Calculated properties

formula; symmetry; case; functional; remark; result
Hf5Ta2C7; #12; neutral C vacancy defect (VC) (site 1 of 4), 42-atom cell, from the pure elements; DFT-PBEsol; -; ΔE_f 1.14 eV
Pt3In2; #194; -; vdW-DF3-opt2; doubtful; density of states within about 0.4 eV of the Fermi energy 0.226 states/eV per atom
Na3BrI2; #139; (110)-oriented surface, 6.3 Å film; DFT-r2SCAN; -; surface energy per unit area 0.12 J m⁻²
InFeB2O6; #148; Hg-on-In substitution (HgIn), 1 in 7; r2SCAN+rVV10; not the ground state; ΔE_sub 5.01 eV
MgZrN2; I41/amd; (101) surface, 4.0 Å film; r2SCAN+SOC; -; electron affinity χ 2.24 eV
AuAgIn; #107; (110)-oriented surface, 11.2 Å film; OFR2; -; density of states within about 0.2 eV of the Fermi energy 0.250 states/eV per atom
TaNb6MoC4; #156; neutral interstitial N atom (N_i), 48-atom cell; DFT-PBEsol; -; density of states within about 0.4 eV of the Fermi energy 0.405 states/eV per atom
CaRhBi2; #129; Pb-on-Bi substitution (PbBi) (8-fold site), 1 in 16; HISS; -; density of states within about 0.4 eV of the Fermi energy 0.431 states/eV per atom
YCoAl5; #123; -; DFT-PBEsol; -; formation enthalpy -0.48 eV/atom
MgPt5Pd2; #12; -; DFT-r2SCAN; -; "a-axis lattice constant 5.531 angstrom; b lattice parameter 5.531 angstrom; unit-cell parameter c 8.366 angstrom"
Pb3Mg2Sn3S8; Cm; -; optB86b-vdW; doubtful: so small a gap may close between the k-points; calculated band-gap energy 0.07 eV
BaCuBi; #109; (110)-oriented surface, 6.6 Å film; DFT-PBEsol; -; ionization potential (IP) 3.52 eV